Calculated properties

| crystal | space group | case | experiment | method | result |
|---|---|---|---|---|---|
| InAlMn2 | P4/mmm, tetragonal | - | - | HSE06 | computed band gap 0.00 eV |
| GaPd | Pm-3m, cubic | - | - | r²SCAN | Poisson's ratio (Hill) 0.411; speed of sound (longitudinal, polycrystalline) 4.380 km s⁻¹; transverse wave speed cT in a polycrystalline solid 1.704 km s⁻¹; θD from elastic constants 235.4 K |
| Cd2Zn2Ca2Ba | R-3m, rhombohedral | - | - | PET-MAD-S 1.6 (machine-learned potential) | arithmetic mean of the Voigt and Reuss shear moduli 11.76 GPa; Young's modulus (Voigt–Reuss–Hill average) 31.06 GPa; C11 52.81 GPa; C12 26.98 GPa; C13 22.08 GPa; C33 28.69 GPa |
| SnAg2AsP | P2/c, monoclinic | superlattice with 2/2 periodicity | - | HSE06 | electronic density of states near the Fermi level (within about 0.4 eV) 0.289 states/eV per atom |
| InZrHfMg | Pmmm, orthorhombic | superlattice with 2/2 periodicity | - | HSE06 | ΔHf -0.14 eV atom⁻¹ |
| Sb3Te2 | R-3m, rhombohedral | - | - | r²SCAN | electronic density of states near the Fermi level (within about 0.4 eV) 0.489 states/eV per atom |
| BiSnNi4Sb2 | Pmm2, orthorhombic | superlattice with 1/1 periodicity | - | rSCAN | electronic density of states near the Fermi level (within about 0.4 eV) 0.514 states/eV per atom |
| MnNbCo4 | Pmma | 2 + 2 superlattice | - | MACE-MPA-0 (machine-learned potential) | volume per atom 12.4 Å³ per atom |
| AgSb | Pmma, orthorhombic | - | - | PBEsol | ΔHf 0.06 eV atom⁻¹ |
| AlNiCoSi2 | P2/m, monoclinic | superlattice with 1/1 periodicity | - | PBEsol | ΔHf -0.58 eV atom⁻¹ |
| Au3Pd3Mg2 | Pmm2, orthorhombic | superlattice with 1/1 periodicity | - | PBEsol | volume per atom 15.9 Å³ per atom |
| HfTi2CrC2N2 | Cm, monoclinic | superlattice with 4/4 periodicity | - | PBEsol | volume per atom 9.9 Å³ per atom |
| TaNbN2 | Pmma | 1 + 1 superlattice | - | r²SCAN | electronic density of states near the Fermi level (within about 0.4 eV) 0.175 states/eV per atom |
| Pb4Ca2Te3Se3 | Pmmm, orthorhombic | superlattice with 1/1 periodicity | - | TASK | CBM effective mass 0.23 m_0 |
| In2O | - | sheet, two layers, parallel, In over O | - | rev-vdW-DF2 | work function φ 4.50 eV |
| zircon VDyO4 | - | - | - | PBEsol | net magnetization 0.83 μB per atom |
| RhSbS | P213 | - | - | vdW-DF2 | hole effective mass mh* harmonically averaged over directions 0.425 m_0 |
| Ni2CoFeZr2Hf2 | Amm2, orthorhombic | superlattice with 2/2 periodicity | - | HISS | computed band gap 0.00 eV |
| Ti2PbBaS6 | P4/mmm, tetragonal | superlattice with 2/2 periodicity | - | TM | electronic density of states near the Fermi level (within about 0.4 eV) 0.246 states/eV per atom |
| Ru2BC | P-6m2, hexagonal | superlattice with 1/1 periodicity | - | HSE06 | computed band gap 0.00 eV |
| rock-salt ScN | Fm-3m | - | formation enthalpy = -75 kcal/mol (298 K) | WC | ΔHf -2.11 eV atom⁻¹ |
| ZnAuPtNi | P4/mmm, tetragonal | superlattice with 1/1 periodicity | - | v2-sregTM | computed band gap 0.00 eV |
| SnTi2C MAX phase | - | - | - | r²SCAN | ΔHf -0.83 eV atom⁻¹ |
| AlNiCoZrY | Pmm2, orthorhombic | superlattice with 1/1 periodicity | - | r²SCAN | ΔHf -0.40 eV atom⁻¹ |